Computed values

Crystal, System, Method, Remark, Activation barrier [eV], Reverse barrier (from the adsorbed products) [eV]
a-SiO₂ slab with a surface OH concentration of 4.1 per nm², "reaction O-H* + O-BF2* → (O)2BF* + HF (later ligand exchange; following O-H* + BF3 → O-BF2* + HF; the grafted B is bonded to one O and one OH of the surface), A_cell = 1.45 nm²", HSE06-D3(BJ)//r2SCAN+rVV10, r2SCAN+rVV10 missed its lab check on barriers; one patch of a glass that a learned potential made, 1.10, 0.60